DFT results

optB88-vdW//r2SCAN+rVV10 run on W (110), bare, tricarbonyl(trimethylenemethane)ruthenium adsorbed on a full inhibitor layer of pyridine (bound by pyridine → C5H4N* + ½ H2; 4.7 per nm²), cell footprint 1.48 nm² (remark: not checked against measurements) finished: adsorption energy for molecular (undissociated) adsorption, negative if favourable = -0.59 eV
ωB97M-V//r2SCAN+rVV10 run on NH2/NH-terminated amorphous Si3N4 (4.3 NH2/nm², 4.3 NH/nm²), ethanol adsorbed, cell footprint 1.16 nm² (remark: not checked against measurements; one patch of a glass that a learned potential made; the slab has a lower form) finished: adsorption energy for molecular (undissociated) adsorption, negative if favourable = -0.84 eV
HSE06-D3(BJ)//r2SCAN+rVV10 run on OH-terminated amorphous SiO2 (4.1 OH nm⁻²), tricarbonyl(trimethylenemethane)ruthenium adsorbed on a full inhibitor layer of HCOOH (bound by HCOOH + OH* → CHO2* + H2O; 4.1 per nm²), less one molecule per cell,, cell footprint 1.45 nm² (remark: not checked against measurements; one patch of a glass that a learned potential made; the slab has a lower form) finished: adsorption energy for molecular (undissociated) adsorption, negative if favourable = -0.59 eV
optB88-vdW//r2SCAN+rVV10 run on bare Ru(0001), bis(cyclopentadienyl)ruthenium adsorbed on a full inhibitor layer of trimethoxy(propyl)silane (bound by Si(nPr)(OMe)3 → SiC6H15O3* + ½ H2; 1.9 per nm²), less one molecule per cell,, 1.57 nm² cell (remark: not checked against measurements; it binds more strongly between the inhibitors) finished: adsorption energy for molecular (undissociated) adsorption, negative if favourable = -1.16 eV
optB88-vdW//r2SCAN+rVV10 run on OH-terminated amorphous Al2O3 (7.2 OH nm⁻²), MoCl5 adsorbed on a full inhibitor layer of CF3C2H4SH (bound by CF3C2H4SH + OH* → C3H4SF3* + H2O; 2.7 per nm²), less one molecule per cell,, cell footprint 1.11 nm² (remark: not checked against measurements; one patch of a glass that a learned potential made; the slab has a lower form) finished: adsorption energy for molecular (undissociated) adsorption, negative if favourable = -2.04 eV
r2SCAN+rVV10 run on OH-terminated amorphous HfO2 (6.7 OH nm⁻²), iodoethane adsorbed, cell footprint 1.19 nm² (remark: not checked against measurements; one patch of a glass that a learned potential made) finished: adsorption energy for molecular (undissociated) adsorption, negative if favourable = -0.84 eV
rev-vdW-DF2//r2SCAN+rVV10 run on bare TiN(100) surface, pentanenitrile adsorbed, cell footprint 1.16 nm² (remark: not checked against measurements) finished: adsorption energy for molecular (undissociated) adsorption, negative if favourable = -0.92 eV
r2SCAN+rVV10 run on Cu (111), bare, hexafluoroacetylacetone (enol) adsorbed, cell footprint 0.88 nm² finished: adsorption energy for molecular (undissociated) adsorption, negative if favourable = -0.82 eV
optB88-vdW//r2SCAN+rVV10 run on Mo (110), bare, tricarbonyl(trimethylenemethane)ruthenium adsorbed on a full inhibitor layer of ethanol (bound by EtOH → C2H5O* + ½ H2; 5.9 per nm²), less one molecule per cell,, cell footprint 1.54 nm² (remark: not checked against measurements; it binds more strongly between the inhibitors; the reference layer relaxed to a lower form) finished: adsorption energy for molecular (undissociated) adsorption, negative if favourable = -0.34 eV